- NaCuF2 (R-3m), (01-12) surface: r²SCAN+rVV10 E_vac − E_VBM 4.67 eV
- strontium tantalum oxide (Sr2Ta2O7) (Fd-3m), (211) face: DFT (r2SCAN) E_vac − E_VBM 5.20 eV
- monoclinic AlNbO4 (C2/m), (001) surface: DFT (r2SCAN) E_vac − E_VBM 7.15 eV
- (110)-oriented Ca4HfTi3Si4O20 surface (P-1): DFT (r2SCAN) E_vac − E_VBM 6.74 eV
- AuSi2As2P (Cmc21), (100) surface: DFT (r2SCAN) E_vac − E_VBM 5.31 eV
- B6O7N5H11 (P21), (10-1) surface: r²SCAN+rVV10 E_vac − E_VBM 6.29 eV
- PbBi2O4 (R-3m), (0001) surface: r²SCAN+rVV10 E_vac − E_VBM 4.27 eV
- ZnBeS2 (R3m), (11-20) surface: r²SCAN+rVV10 E_vac − E_VBM 6.35 eV
- (111)-oriented elpasolite Cs2KCrF6 surface: DFT (r2SCAN) E_vac − E_VBM 3.34 eV
- Hg3Te2I2 (Cmm2), (110) surface: r²SCAN+rVV10 E_vac − E_VBM 5.46 eV
- (100)-oriented LiFe2AlRh2O8 surface (P4_32_12): r²SCAN+U E_vac − E_VBM 5.09 eV
- (11-20)-oriented Mg4InGa3Sb4Se4 surface (P3m1): r²SCAN+rVV10 E_vac − E_VBM 4.55 eV
- (001)-oriented Ag3NOF8 surface (P4/n): r²SCAN+rVV10 E_vac − E_VBM 6.36 eV
- magnesium aluminum telluride (MgAl4Te7) (P2_1), (001) face: DFT (r2SCAN) E_vac − E_VBM 5.78 eV
- silver tin phosphide (AgSn2P3) (Cmc2_1), (110) face: r²SCAN+rVV10 E_vac − E_VBM 5.07 eV
- (310)-oriented Mg4SiN4 surface (Cmcm): DFT (r2SCAN) E_vac − E_VBM 3.29 eV
- aluminum tantalum oxide (Al2Ta6O11) (P-3m1), (0001) face: DFT (r2SCAN) E_vac − E_VBM 3.70 eV
- BiO2 (C2/c), (110) surface: r²SCAN+rVV10 E_vac − E_VBM 5.13 eV
- (112)-oriented CuAu-ordered Ga2SbAs surface: r²SCAN+rVV10 E_vac − E_VBM 4.86 eV
- Cs-Ga-Al-Bi compound Cs4GaAlBi4 (P2_1/m), (110) face: DFT (r2SCAN) E_vac − E_VBM 3.09 eV
- (100)-oriented Ga3AsS3 surface (Pmn2_1): r²SCAN+rVV10 E_vac − E_VBM 6.23 eV
- calcium titanium oxide (CaTiO3) (R3c), (11-20) face: DFT (r2SCAN) E_vac − E_VBM 6.53 eV
- CsSc2TaO6 (R-3), (0001) surface: DFT (r2SCAN) E_vac − E_VBM 4.38 eV
- (10-10)-oriented wurtzite LaN surface (P6_3mc): DFT (r2SCAN) E_vac − E_VBM 2.14 eV